Computed values

- tetragonal ordered InP₀.₅As₀.₅ (#115): SevenNet-l3i5+D3(BJ) (machine-learned potential) lowest optical phonon at the zone centre (negative if imaginary) 59.59 cm⁻¹
- δ-tungsten monocarbide, shear strain of +3.6% between the [11̄00] and [112̄0] directions: rev-vdW-DF2 lowest optical phonon at the zone centre (negative if imaginary) 585.3 cm⁻¹
- monoclinic VNbWSi₆ (#3): SevenNet-l3i5 (machine-learned potential) lowest optical phonon at the zone centre (negative if imaginary) 97.14 cm⁻¹
- cubic Cu₂Co (#225): SevenNet-0 (machine-learned potential) lowest optical phonon at the zone centre (negative if imaginary) 176.9 cm⁻¹
- gallium monoarsenide (GaAs), shear strain of +3% between the [110] and [001] directions: GFN1-xTB (tight binding) lowest optical phonon at the zone centre (negative if imaginary) 206.6 cm⁻¹
- tetragonal B₂PN (#115): PET-OMAD-S (machine-learned potential) lowest optical phonon at the zone centre (negative if imaginary) 396.2 cm⁻¹
- wolframite nickel tungsten oxide, +2% [100] uniaxial strain: DFT-PBEsol (remark: not the ground state) lowest optical phonon at the zone centre (negative if imaginary) 96.88 cm⁻¹
- matlockite-type SrFCl (P4/nmm): DFT-PBEsol lowest optical phonon at the zone centre (negative if imaginary) 106.0 cm⁻¹
- gallium monoselenide (GaSe), two-dimensional (2D) nanosheet, uniaxially strained by +1.5% along a shortest lattice vector, transverse dimensions unchanged: PET-OMAD-S (machine-learned potential) lowest optical phonon at the zone centre (negative if imaginary) 48.08 cm⁻¹
- LaAgHf2O6 (P4/mmm): MACE-MPA-0 (machine-learned potential) lowest optical phonon at the zone centre (negative if imaginary) -56.17 cm⁻¹
- delafossite AgInO2 (R-3m): vdW-DF-cx lowest optical phonon at the zone centre (negative if imaginary) 77.01 cm⁻¹
- trigonal GaAl₂In₃O₉ (#164): MACE-MPA-0 (machine-learned potential) lowest optical phonon at the zone centre (negative if imaginary) -327.6 cm⁻¹